With binary-encounter-Bethe (BEB) theory on Hartree-Fock orbitals with an ωB97M-V threshold, we obtain for gaseous Se(NH2)(OtBu) (name: amido(tert-butoxo)selenium) (remark: not checked against measurements) an electron energy at the peak of the ionization cross section of 76 eV.
Calculations on gaseous CFClBr2 (name: dibromochlorofluoromethane) with binary-encounter-Bethe (BEB) theory on G0W0 levels//ωB97X-D3(BJ) (remark: not checked against measurements) yield an electron energy at the peak of the ionization cross section of 72 eV.
Calculations on gaseous CHF2O (name: difluoromethoxy radical) with binary-encounter-Bethe (BEB) theory on G0W0 levels//ωB97X-D3(BJ) (remark: not checked against measurements) yield an electron energy at the peak of the ionization cross section of 112 eV.
Calculations on gaseous GeMe3F (name: fluorotrimethylgermane) with binary-encounter-Bethe (BEB) theory on G0W0 levels//ωB97X-D3(BJ) (remark: not checked against measurements) yield an electron energy at the peak of the ionization cross section of 77 eV.